We ran mTASK on chalcopyrite MgSiN2 and found that its calculated energy band gap is 5.22 eV. When MgSiN2 (Pna21) is measured, the band gap is 5.6 eV (X-ray emission and absorption).